compound; space group; case; method; remark; electron effective mass [m₀]; expt.
C₆H₂Cl₂N₂O; P2₁2₁2₁, #19; fixed C₆H₂Br₂N₂O cell; TASK; doubtful; 5.75; -
NiTiCl₆; P3̄1m, #162; -; r2SCAN+rVV10; -; 3.15; -
PbCs₂F₂Br₄; C2/m, #12; -; vdW-DF-cx; -; 0.51; -
Ga₆InN₇; R3m, #160; -1.5% [11̄00] uniaxial strain, lateral dimensions fixed; r2SCAN meta-GGA; -; 0.16; -
C₄H₁₀Se; P1, #1; (010)-plane biaxial strain: +1%; HSE06+D3; -; 1.04; -
PbHg₂SiP₄; I4̄, #82; -; MS2; doubtful: the gap is so narrow that the bands may be inverted; 0.02; -
Zn₂PbCs₂S₄; C2/m, #12; (001)-plane biaxial strain: +0.8%; r2SCAN meta-GGA; -; 0.50; -
carbon (C); C2/m, #12; [100] axis strained uniaxially by -0.5%; r2SCAN meta-GGA; -; 0.42; unstrained C (diamond, Fd-3m): electron mass = 0.386 m_e (single crystal, conductivity, time-resolved cyclotron resonance)
C₄Si; R3m, #160; [0001] axis strained uniaxially by +1.2%; GGA-PBEsol; -; 0.42; -
NiRb₂H₄; I4/mmm, #139; -; mTASK; doubtful; 1.92; -
Rb2CsNbO4; I-42m; -; GGA-PBEsol; -; 0.53; -
V₂AuCuAg₄Te₈; I4̄m2, #119; -; r2SCAN meta-GGA; doubtful; 3.16; -
Pb4SnS4Te; I4mm; +0.5% uniaxial strain along [100]; r2SCAN meta-GGA; -; 0.22; -
C20H12As4S4; C2/c; -; r2SCAN+D3(BJ)-ATM; doubtful; 2.11; -
GaNbO4; C2/m; -; r2SCAN meta-GGA; -; 1.77; -
carbon dioxide (CO₂); P4₂/mnm, #136; 4 GPa; r2SCAN+rVV10; -; 0.78; -
cesium hexafluoroiodate(V) (CsIF₆); R3̄m, #166; -; DFT-LDA; -; 1.20; -
PtNiF₆; P312, #149; -; r2SCAN meta-GGA; -; 1.87; -
SnGeSe₂; Pmn2₁, #31; [100] axis strained uniaxially by +1%; r2SCAN+rVV10; doubtful; 0.31; -
Rb2ZnSnTe4; I-42m; -1% uniaxial strain along [001]; HSE06 hybrid DFT; -; 0.35; -
Al₄ScN₅; Immm, #71; (001)-plane biaxial strain: -2.4%; LAK; -; 0.54; -
LaSr₂O₃F; P4/nmm, #129; -; r2SCAN meta-GGA; -; 0.49; -
ScGaN2; Cm; on the lattice of ScAlN2; GGA-PBEsol; doubtful; 0.24; -
ZrTeSe₄; C2/m, #12; (100)-plane biaxial strain: +1.5%; v2-sregTM; -; 0.16; -